Simulation summary

* hexagonal Th₃Be₂Si₃H [P-62m]: DFT-r2SCAN average volume per atom 19.4 Å³ per atom
* LiZnI7 [P1]: DFT-r2SCAN optical dielectric constant 4.91, lowest optical phonon frequency at Γ 18 1/cm, highest phonon frequency at Γ with the non-analytical term correction 239 1/cm